Simulation summary

According to GGA-PBEsol, hexagonal SrAgSi in P63/mmc, #194 has a ρ0λ within the basal plane of 10.09 10⁻¹⁶ Ω m², a ρ0 × λ (∥ c) of 54.07 10⁻¹⁶ Ω m², a polycrystalline Poisson's ratio ν (Hill average) of 0.303, a longitudinal wave velocity of the polycrystalline aggregate of 4.265 km s⁻¹, a vt (polycrystal) of 2.269 km s⁻¹ and an elastic Debye temperature θD of 260.0 K.
At the HSE06 hybrid DFT level, orthorhombic Ta2PdSi2 in Immm, #71 (remark: without LO-TO splitting) shows a top zone-centre optical mode of 506 1/cm.